First-principles data

crystal	space group	case	theory	E_form [eV]
TaW3S7Se	Pm	neutral sulfur-site vacancy (site 6 of 7), 24-atom supercell, elemental reference states	rVV10	3.40